Calculated properties

thallium(I) oxide, atomically thin sheet by HSE06 -> electron affinity 3.7 eV
GST124, atomically thin sheet by LDA (remark: doubtful) -> electron affinity 4.9 eV
Sn2SeTe, atomically thin sheet, -1% in-plane biaxial strain by LAK (remark: doubtful: it relaxed to a cell whose proportions differ from the given one's by over 8%) -> electron affinity 3.1 eV
GeBiSbSe4, sheet by r2SCAN (remark: doubtful) -> electron affinity 5.6 eV
tin selenide, atomically thin sheet by PBEsol -> electron affinity 3.5 eV
zirconium nitride iodide, atomically thin sheet by PBEsol+SOC -> electron affinity 4.0 eV
BiSbSeTe2, atomically thin sheet by HSE06@PBE (remark: doubtful) -> electron affinity 4.5 eV
AmOBr, sheet, +0.75% biaxial strain in its plane by PBEsol+U -> electron affinity 4.8 eV
indium monotelluride, atomically thin sheet, at the lattice parameters of InSe by PBEsol -> electron affinity 3.7 eV
InGa2TeSe2, sheet, +2% uniaxial strain in its plane, at right angles to a shortest lattice vector by SCAN (remark: doubtful) -> electron affinity 4.0 eV
Ge2SeTe, atomically thin sheet by r2SCAN (remark: doubtful: it relaxed to a cell whose proportions differ from the given one's by over 8%) -> electron affinity 3.4 eV
HfSn2S6, atomically thin sheet, +4.8% in-plane biaxial strain by HSE06@PBE -> electron affinity 5.5 eV